Simulation summary

B-O cleavage by aqueous HF2⁻ etchant in a B(OH)2-OSi(OH)3 cluster model of BSG (borosilicate glass), plus 3 explicit H2O, etchant conc. 1 M, proceeding associatively by LC-ωPBE-D3(BJ)/SMD//B3LYP-D4 (remark: this method missed its lab check) -> G(product complex) − G(separated reactants) at 25 °C 18.6 kJ/mol
the aqueous cleavage of the Y-O bond of Y(OH)2(H2O)-OY(OH)2(H2O) (a cluster model of Y2O3) by H2O2 (keeping its O-O bond), 3 further explicit waters, etchant at 1 mol/L, a path on which the metal first binds the new group by ωB97M-V/SMD//B3LYP-D4 (remark: this method missed its lab check; includes the metal's uptake of water; the metal may hold too few waters; forms with a further bridge, which can be much lower, were left out) -> G(product complex) − G(separated reactants) at 25 °C -41.2 kJ/mol
In–O bond cleavage in InF2(H2O)-OIn(OH)2(H2O) (a cluster model of In2O3) by HF2⁻ in aqueous solution, 3 additional explicit H₂O, etchant at 1 mol L⁻¹, path starting with binding of the new group at the metal center by LC-ωPBE-D3(BJ)/SMD//B3LYP-D4 (remark: this method missed its lab check; includes the metal's uptake of water; the metal may hold too few waters; forms with a further bridge, which can be much lower, were left out) -> G(product complex) − G(separated reactants) at 25 °C -46.9 kJ/mol
the aqueous cleavage of the Ti-N bond of Ti(OH)3-NH2 (a cluster model of the oxidised surface of a nitride of Ti) by HF2⁻, 3 further explicit waters, etchant at 1 mol/L, a path on which the metal first binds the new group by ωB97M-V/SMD//B3LYP-D4 (remark: this method missed its lab check; includes the metal's uptake of water; the metal may hold too few waters) -> G(product complex) − G(separated reactants) at 25 °C -53.0 kJ/mol
aqueous-phase scission of the gallium–arsenic bond in Ga(OH)2(H2O)-AsH2 (a molecular model for GaAs) by H3PO4, 4 additional explicit H₂O, etchant at 1 mol L⁻¹, path starting with binding of the new group at the metal center by ωB97M-V/C-PCM//B3LYP-D4 (remark: this method missed its lab check; includes the metal's uptake of water; the metal may hold too few waters) -> G(product complex) − G(separated reactants) at 25 °C 3.3 kJ/mol
H2O2-induced oxidation in water of the Ge–Si linkage in a Ge(SiH3)F2–SiH3 cluster representing SiGe, stepwise oxidative pathway, 1 M etchant, 3 added explicit waters by r²SCAN-D4/SMD//B3LYP-D4 (remark: this method missed its lab check; a structure keeps a stray imaginary mode) -> G(product complex) − G(separated reactants) at 25 °C -430.9 kJ/mol
aqueous cleavage of the Si-Si bond of SiH-Si at a corner of a ten-atom cage cut from silicon and capped with H, as on a (111) face (a cluster model of silicon) by F⁻, plus 3 explicit H2O, etchant conc. 1 M, proceeding associatively by r²SCAN-D4/SMD//B3LYP-D4 (remark: this method missed its lab check) -> G(product complex) − G(separated reactants) at 25 °C 8.4 kJ/mol
Si–N bond cleavage by F⁻ in the silicon nitride cluster model Si(OH)2F-NHSiH3 in aqueous solution, plus 3 explicit H2O, etchant conc. 1 M, proceeding associatively by DLPNO-CCSD(T)/CBS//B3LYP-D4 plus ωB97M-V/SMD solvation (remark: this method missed its lab check) -> G(product complex) − G(separated reactants) at 25 °C -22.8 kJ/mol
aqueous cleavage of the Si-As bond of SiH2(OH)-AsH2 (a cluster model of arsenic-doped silicon) by F⁻, plus 3 explicit H2O, etchant conc. 1 M, proceeding associatively by ωB97M-V/SMD//B3LYP-D4 (remark: this method missed its lab check) -> G(product complex) − G(separated reactants) at 25 °C -42.8 kJ/mol
Ge–Si bond cleavage in GeH(SiH3)(OH)-SiH3 (a cluster model of SiGe) by OH⁻ in aqueous solution, plus 3 explicit H2O, etchant conc. 1 M, proceeding associatively by ωB97M-V/C-PCM//B3LYP-D4 (remark: this method missed its lab check) -> G(product complex) − G(separated reactants) at 25 °C -5.5 kJ/mol
reaction Si(SiH3)(OH)2-SiH3 + F⁻ (Si-Si cleavage, aqueous, Si cluster model), plus 3 explicit H2O, etchant conc. 1 M, proceeding associatively by r²SCAN-D4/SMD//B3LYP-D4 (remark: this method missed its lab check) -> G(product complex) − G(separated reactants) at 25 °C -88.6 kJ/mol
aqueous cleavage of the B-O bond of B(OH)2-OSi(OH)3 (a cluster model of borosilicate glass) by NH2OH (by its O), plus 3 explicit H2O, etchant conc. 1 M, proceeding associatively by ωB97M-V/C-PCM//B3LYP-D4 (remark: this method missed its lab check) -> G(product complex) − G(separated reactants) at 25 °C 15.2 kJ/mol